First-principles data

Q: What does SCAN+rVV10 give for α-TeO2 (space group P41212) (+1% biaxial strain in the (001) plane)?
A: The optical absorption threshold at 10 per micron is 3.552 eV, the reflectivity at 589 nm is 18.47 %, the RI at 589 nm is 2.507, the k at 589 nm is 0.000, the RI at 193 nm is 1.860 and the k at 193 nm is 1.463.
In the lab, unstrained TeO2 (P41212) shows a refractive index of 2.35.

Task: estimate the PBEsol result for In4Ga3AlAs8 (space group P-4m2).
Answer: optical absorption threshold at 10 per micron 1.567 eV and k at 193 nm 2.544